Q: What does HSE06 give for RaAgSCl [P4/nmm]?
A: The calculated E_gap is 2.3 eV.

Task: estimate the MS1 result for Zr2Ta2NbCo [C2/m].
Answer: DOS near EF (about ±0.2 eV) 0.725 states/eV per atom

Task: estimate the HLE17 result for Rb2UBr6 [Fm-3m] (remark: doubtful).
Answer: DOS near EF (about ±0.2 eV) 0.906 states/eV per atom and spin polarization near EF 100 %

Q: What does PET-OMat-S (machine-learned potential) give for Al6BP7 [R3m]?
A: The average volume per atom is 20 Å3/atom.

Q: What does rev-vdW-DF2 give for Xe [P63/mmc] (at 4 GPa)?
A: The electron band mass is 0.30 m_0.

Task: estimate the PBEsol result for BeZn4S3Se2 [I-4m2].
Answer: theoretical density 4.498 g/cm³, ⟨dNN⟩ 2.300 Å, lattice parameter a 3.791 Å, length of lattice vector c 26.96 Å and average distance from the Be site to its 4 nearest neighbors 2.253 Å

Q: What does r2SCAN+SOC give for Nb2AlN [P6_3/mmc]?
A: The DOS near EF (about ±0.2 eV) is 0.264 states/eV per atom.

Task: estimate the r2SCAN result for MnNi2Ga3 [P4/mmm] (remark: not the ground state).
Answer: C33 158.6 GPa, C44 89.06 GPa, largest on-site spin moment 3.387 Bohr magnetons, Poisson's ratio νH in the Hill approximation 0.339, longitudinal acoustic velocity (polycrystalline average) 4.882 km/s and shear sound speed (polycrystalline) 2.410 km/s